formula	space group	functional	net magnetic moment μ [μB/atom]
triclinic Ba₂Cu₂VF₁₂	P1̄, No. 2	r2SCAN+U	0.00
CdCl2-type cobalt dichloride	-	r2SCAN+U+rVV10	0.00
monoclinic SrPb₂PuO₆	C2/m, No. 12	r2SCAN+U	0.00
tetragonal K₄ScPu₃O₁₂	I4/m, No. 87	r2SCAN+U	0.05